Computed values

According to r²SCAN, an In atom (bonded to 5 O and 1 H; to 6 O without the defect; 1.89 Å from the defect) at an O vacancy holding one H (charge -1; as H on metal; the missing O was bonded to 2 In, 1 Ga and 1 Zn; nearest metals In at 1.8 Å, In at 1.9 Å, In at 2.7 Å, In at 3.3 Å and Ga at 3.6 Å) in amorphous mixed oxide of indium, gallium and zinc in the atomic proportions 5:1:3 (remark: not checked against measurements; a learned potential made the glass; it may ionize in a larger cell; metals trap two of the electrons, and in HSE06 such forms are almost never as stable as charge +1; without the cell's charged background, about 0.2 eV higher per unit of positive charge; with the core hole its sign may differ) has an In 1s binding energy shift without final-state effects, relative to the In average in the defect-free film of 0.50 eV and an In 1s binding energy shift in the initial-state approximation, relative to the same atom without the defect of 0.12 eV.
According to a mean-field microkinetic model on RPBE//rev-vdW-DF2 (worse than guessing on published processes), the thermal ALD cycle RhF₆ / purge / CH₃CH(CH₃)OH / purge for Rh on Rh(111) (doses: 10 Pa for 2 s then 100 Pa for 10 s, with 5 s purges) (remark: this model missed its lab check; saturation is unsure, as dense layers rebuild the surface; etching; that may be false, as this functional puts deposition too far uphill; etching may be this functional's error) has a net Rh atom uptake per ALD cycle at 400 °C of -2.0 atoms/nm².
At the HSE06 + one-dimensional multiphonon theory level, a substitutional chromium impurity (Cr_Si) in Si (total magnetic moment 2 μB for q = 0 and 3 μB for q = -1) (remark: may be a broken-symmetry spin state; from an extrapolated curve; such values missed their lab check badly, and real capture can be far faster) shows a σn(T = 300 K) for direct multiphonon capture of an electron at a defect of charge 0 of 1.2e-15 cm², a σn(T = 150 K) for direct multiphonon capture of an electron at a defect of charge 0 of 9.5e-16 cm², a σn(T = 450 K) for direct multiphonon capture of an electron at a defect of charge 0 of 1.2e-15 cm², an electron trapping coefficient at 300 K via direct multiphonon emission, trap charge state 0 prior to capture of 2.5e-08 cm³/s and an Ea of the electron capture cross section around 300 K, defect initially in charge state 0 of 0.00 eV.
At the GGA-PBEsol level, layer-doped Pca21 HfO₂ (Sr cation fraction 6.25%, adjacent cation planes parallel to the ab plane filled in succession, charge compensated by vacancies on 3.12% of the O sublattice) (no external stress, supercell composition Hf₃₀Sr₂O₆₂) shows an εr^S (static, mean) of 23.6, a low-frequency dielectric constant along [100], the long axis, at constant strain of 21.2, a static relative permittivity εr along the b axis at constant strain of 24.1 and an εcc(0) at fixed strain, c being the polar axis of 25.4.
According to LDA, wurtzite-structure GaN with 8.33% of its cation sites occupied by B ((0001) thin film, in-plane biaxial strain +1%, one Ga₄₄B₄N₄₈ quasirandom supercell, homogeneous ferroelectric switching along the path through the planar h-BN-like configuration) has a Ps = ΔP/2 along the c axis of 136.9 μC/cm².
At the optB88-vdW//rev-vdW-DF2 level, the reaction SiH2Cl2* → SiH2Cl* + Cl* on Si-terminated TiSi(210) (axes b < c < a) (remark: not checked against measurements) shows a ΔE of reaction with adsorbates at infinite separation of -0.39 eV.
At the HSE level, an O vacancy near the interface of Al2O3 on cation-terminated In0.5Ga0.5As(001) (3.3 Å into the amorphous Al2O3 from interface 2, the lower cation-terminated (001) face of In0.5Ga0.5As against Al2O3, at a site bonded to 3 Al) (remark: one site in one model; one charge is only metastable; a nearby site is lower; a lower state of another sort isn't counted; a lower structure may be missing; this method missed its lab check) shows a Fermi level above the amorphous Al₂O₃ VBM at which charge states +2 and 0 have equal formation energy of 3.19 eV and an energy from the +2/0 transition level up to the amorphous Al₂O₃ CBM of 2.25 eV.
According to harmonic transition-state theory on RPBE//rev-vdW-DF2, the elementary step RuH(PF₂)* + * → Ru(PF₂)* + H* on Ru(0001) has a log10 of the forward rate constant in s⁻¹ at 200 °C of 11.9, a log10 of the forward rate constant in s⁻¹ at 300 °C of 12.1, a log10 of the forward rate constant in s⁻¹ at 400 °C of 12.2 and a log10 of the reverse rate constant in s⁻¹ at 300 °C, per site at unit coverages of 12.4.
At the PBEsol + defect scattering theory level, a substitutional fluorine impurity (F_Ir) in Ir [Fm3̄m, #225] shows a residual resistivity per atomic percent in the dilute limit of 4.81 μΩ cm per at.%.
According to a collision-limit estimate on CCSD(T)//PBE0-D3(BJ), the gas-phase reaction TiBr(NMe2)3 → TiBr(NMe2)2 + NMe2 (remark: not checked against measurements) has an upper-bound log10 k(p→∞) at 200 °C, with k in s⁻¹ of -18.4, an upper-bound log10 k(p→∞) at 300 °C, with k in s⁻¹ of -11.6 and an upper-bound log10 k(p→∞) at 400 °C, with k in s⁻¹ of -6.8.
According to rev-vdW-DF2, Mn_W in free-standing monolayer 2H-WS₂ (remark: such values missed their lab check) has a (-2/-1) CTL above the VBM of 2.67 eV, a (-2/-1) CTL below the CBM of -0.81 eV and a defect level ε(-1/-2) with respect to the vacuum level of -3.26 eV.
According to PBEsol ΔSCF on r2SCAN+rVV10 geometries, an O atom (bonded to H and C, and to Ti of the surface; donating an H bond to N) of intact adsorbed EtOH on clean TiN(100) (adsorption density 0.86 nm⁻²) (remark: not checked against measurements; the hole is probably overscreened in this small cell) has a core-level O 1s binding-energy shift (relative to O bonded to H and C in gaseous EtOH, after adding the adsorbate-free surface's work function) of -1.81 eV.
According to r²SCAN, an O atom (bonded to 3 Ga and 1 Zn at 1.92 to 2.06 Å) in amorphous mixed oxide of indium, gallium and zinc in the atomic proportions 1:2:1 (melt-quench model no. 1, without defects) (remark: such values missed their lab check; a learned potential made the glass) has a ¹⁷O quadrupolar coupling constant C_Q of 2.91 MHz and an asymmetry parameter of the nuclear quadrupole interaction of 0.31.
According to B2GP-PLYP-D3(BJ)//ωB97X-D3(BJ), the gas-phase dissociative electron attachment e⁻ + SbH2(iPr) → SbH(iPr)⁻ + H (remark: not checked against measurements) has a thermodynamic threshold (T = 0 K) of 1.58 eV.
At the r2SCAN+rVV10 level, a polar o-phase (Pca21) Hf₀.₅Zr₀.₅O₂ (101) film with 8 layers of metal ions and vacuum on both sides (alternating hafnium and zirconium planes, polar direction c, 1 by 2 cell of area 74 Å² in which the positive face gains 3 OH⁻ and the negative face gains 3 H⁺) (remark: not checked against measurements) shows an expansion (+) or contraction (−) of the 7–8 cation layer spacing relative to bulk (numbering starts at the face the polarization points toward) of -7.4 %.
At the HSE level, an arsenic interstitial (Asᵢ) in α-O₂Te (remark: this charge state isn't settled) shows a nearest-neighbour As–O distance, charge state +5 of 1.68 Å, a nearest-neighbour As–O distance, charge state +3 of 1.77 Å, a nearest-neighbour As–O distance, charge state +1 of 1.74 Å, a nearest-neighbour As–O distance, charge state -1 of 1.73 Å and a nearest-neighbour As–O distance, charge state -2 of 1.74 Å.
According to rev-vdW-DF2 on r2SCAN+rVV10 geometries, one N2 molecule in amorphous SiO2 of low density (at one cell's lowest site, centred 3.26 Å from the nearest atom of the undisturbed glass, closest contact N to O 3.17 Å) (remark: not checked against measurements; the glass is a bond-switching model) has an incorporation energy relative to the isolated gas species (negative if bound) of -0.27 eV.
According to binary-encounter-Bethe (BEB) theory on Hartree-Fock orbitals with an ωB97M-V threshold, gaseous ZnMe(CF3) (name: methyl(trifluoromethyl)zinc) (remark: not checked against measurements) has a Maxwellian electron-impact ionization rate coefficient at Te = 2 eV of 1e-16 m³/s, a Maxwellian electron-impact ionization rate coefficient at Te = 3 eV of 9.5e-16 m³/s, a Maxwellian electron-impact ionization rate coefficient at Te = 5 eV of 7.5e-15 m³/s and a Maxwellian electron-impact ionization rate coefficient at Te = 10 eV of 4.8e-14 m³/s.
At the r2SCAN+rVV10 level, initially bare InP(110), after adsorbing 2.7 H per nm² (1.47 nm² cell) (remark: from a provisional projection) shows a mean ICOHP per H–In bond, added H with 1 In neighbours of -5.10 eV and a mean hydrogen–indium bond order (ICOBI) for added hydrogen bound to 1 In of 0.90.
According to r2SCAN-D4//ωB97X-D3(BJ), the gas-phase ion-pair formation e⁻ + WF3(NH2) → WF2(NH2)⁺ + F⁻ + e⁻ (remark: not checked against measurements; a ground state's spin is unsure) has a thermodynamic threshold (T = 0 K) of 9.64 eV.
According to CCSD(T)//ωB97X-D3(BJ), cleavage of the GeFCl–H bond in gas-phase GeHFCl (remark: not checked against measurements) has a BDE at 0 K of 1.16 eV.
According to r2SCAN on r2SCAN+rVV10 geometries, the reaction Si-CH3 + H2O → Si-OH + CH4 of one molecule with one Si-CH3 bond in Si₂₂C₂₂O₃₃H₆₆ model of organosilicate glass (SiCOH) with a methyl-to-silicon ratio of 1 (at a typical Si–C linkage of 1.84 Å, target Si bonded to 3 O and 1 C, leaving C to 3 H and 1 Si, with Si–C–X angles of 111°, 111° and 111°) (remark: not checked against measurements; the glass is a bond-switching model) has a pre-reactive complex energy relative to the separated reactants (free molecule and empty glass) of -0.41 eV.
According to transition-state theory on r2SCAN+rVV10, the reaction Ge-S + H2O → Ge-OH + H-S of one molecule with one Ge-S bond in amorphous phase of GeS₂ (one typical bond, r = 2.23 Å, θ(Ge–S–Ge) = 109°, nearest neighbors of attacked Ge: 4 S, of leaving S: 2 Ge) (remark: not checked against measurements; a learned potential made the glass; other bonds change too; may be several orders of magnitude too high; rough, as the saddle's unstable mode wasn't resolved; no tunnelling or back reaction) has a log10(r/s⁻¹) for the per-bond rate r at 25 °C and an equilibrium gas pressure of 1 bar of -8.3.
According to LAK on r2SCAN geometries, an O atom (bonded to 1 Ga and 3 Zn; 2.91 Å from the defect) at an O vacancy (charge +2; the missing O was bonded to 2 Ga and 2 Zn; nearest metals Ga at 1.8 Å, Ga at 2.4 Å, Zn at 2.5 Å, Zn at 2.8 Å and Zn at 2.8 Å) in amorphous Ga-Zn oxide (Ga:Zn = 1:1) (remark: such values missed their lab check; a learned potential made the glass; includes a lasting rearrangement of the glass) has a ¹⁷O quadrupolar coupling constant C_Q of -2.20 MHz.
At the r²SCAN level, polar orthorhombic (Pca21) Hf0.5Zr0.5O2 with Ba on 6.25% of the cation sites and compensating vacancies on 3.12% of the O sites ((111) film at +2% biaxial strain, one quasi-random Hf15Zr15Ba2O62 cell, single domain, axis 1 the long one and 3 along the polarization as counted from fluorite) (remark: not checked against measurements; the polar phase is strongly distorted) shows a piezoelectric tensor element e31 of -3.48 C/m2, a piezoelectric tensor element e32 of -3.18 C/m2, a piezoelectric tensor element e15 of -0.63 C/m2 and a piezoelectric tensor element e24 of 0.41 C/m2.
At the r2SCAN+rVV10 level, an unsupported 5-cation-layer ZrO₂ (111) slab cleaved from the monoclinic P21/c phase (H₂O adsorbed on both faces, 1 per 49 Å² on each) (remark: this method missed its lab check) shows a surface formation energy (mean of both faces, relative to the crystal and free H2O at 0 K) of 1.00 J/m2 and a ΔE per adsorbed H₂O with respect to the clean film (negative when adsorption is favored) of -1.726 eV.
At the PBE0-D3(BJ)//ωB97X-D3(BJ) level, the gas-phase dissociative ionization e⁻ + FeCp(CO)2 → Fe(CO)2⁺ + Cp + 2 e⁻ (remark: not checked against measurements) shows a thermodynamic threshold (T = 0 K) of 10.24 eV.
According to HSE06-D3(BJ) on r2SCAN+rVV10 geometries, a parallel two-layer stack with GaSe (AbbA sites) below and ZrS₂ (CaB sites) above (stacking listed bottom to top, anions in uppercase, layers strained to a common in-plane lattice constant) (remark: not checked against measurements) has a ΔV (top vacuum − bottom vacuum) of 19.1 mV.
According to r2SCAN+rVV10, the reaction H(g) + SiH3* → SiH2* + H2(g) (abstraction by a radical) at a surface C atom on 4H-SiC(0001̄) slab with the remaining surface sites capped by H atoms (one C neighbour carrying H, 0.98 nm² slab cell) (remark: the saddle may be that of another motion) has a H-H distance at the transition state (a bond that the reaction forms) of 2.29 Å and a saddle-point distance R(Si···H) of the bond broken in the reaction of 1.49 Å.
At the r2SCAN + transition-state theory with r2SCAN vibrations level, Al on Zr's site paired with one Zr vacancy in ZrAl [Cmcm] (remark: this method missed its lab check on diffusion in compounds; its lowest form is Al vacancy plus 2 × Al on Zr's site; a lower path may exist; uses lower magnetic states in which it wasn't relaxed) shows a log₁₀ of the defect's own diffusivity parallel to b (cm²/s, not multiplied by defect concentration) at 300 °C of -20.7.
At the r2SCAN-D4//PBE0-D3(BJ) level, the gas-phase reaction Si(NMe2)3(acac) → Si(NMe2)3 + acac (acac: acetylacetonato) (remark: not checked against measurements) shows a bond dissociation enthalpy at 298 K of 395.2 kJ/mol.
At the r2SCAN-D4//ωB97X-D3(BJ) level, cleavage of the CFCl–I bond in gas-phase CFClI (remark: not checked against measurements) shows a BDE at 0 K of 1.53 eV.